Computed values

rhombohedral LaAlO3 (space group R-3c), temperature: 600 by DFT (r2SCAN) => lattice thermal conductivity in its best direction at 600 K by the Boltzmann equation in r2SCAN 6.04 W/(m K), mean lattice thermal conductivity with one isotope of each element at 600 K by the Boltzmann equation in r2SCAN 5.51 W/(m K), share of the heat-carrying phonons' scattering that is by four-phonon collisions at 600 K by the Boltzmann equation in r2SCAN 16.0 %, free path beyond which half of the heat is carried at 600 K by the Boltzmann equation in r2SCAN 1.7 nm, lattice thermal conductivity along a at 600 K by the Boltzmann equation in r2SCAN 5.24 W/(m K), lattice thermal conductivity along b at 600 K by the Boltzmann equation in r2SCAN 5.24 W/(m K)